DFT results

LAK on r2SCAN geometries predicts that an H atom (neighbours Ga at 1.61 Å (which has 3 O), Ga at 1.83 Å (4 O); nearest O at 2.50 and 2.50 Å) at an O vacancy holding two H (charge +2; as one H on metal and a hydroxyl; the missing O was bonded to 2 In and 2 Ga; nearest metals Ga at 1.8 Å, Ga at 1.9 Å, In at 2.7 Å, In at 3.2 Å and Ga at 3.5 Å) in amorphous In-Ga oxide (In:Ga = 2:1) (remark: such values missed their lab check, which had only other elements; a learned potential made the glass; includes a lasting rearrangement of the glass) has a quadrupole coupling C_Q of ²H of 0.082 MHz and a field-gradient asymmetry η of 0.34.